{"formula": "Ag5Li3", "sg": "P4/mmm", "xc": "r²SCAN", "crystal density [g/cm³]": 6.644, "mean nearest-neighbour (NN) spacing [Å]": 2.831, "length of lattice vector a [Å]": 2.896, "unit cell dimension c [Å]": 16.69, "mean radius of the first coordination shell around the lithium site [Å]": 3.004}
{"formula": "C12H12Cl4N2Pt", "sg": "P-1", "xc": "vdW-DF3-opt2", "electron effective mass m* [m_e]": 0.92}
{"formula": "Al5PSb4", "sg": "I-4", "case": "at 3 GPa", "xc": "SCAN", "remark": "doubtful", "electron effective mass m* [m_e]": 0.32}
{"formula": "RhCu5", "sg": "P-3m1", "xc": "GGA-PBEsol", "theoretical VBM–CBM gap [eV]": 0.0}